Calculated properties

Compound, System, Method, Distance from the magnesium centre to a ligand carbon atom [Å], Carbon–magnesium–carbon angle [degrees]
gaseous MgMe2, name: dimethylmagnesium, ωB97X-D3(BJ), 2.086, 180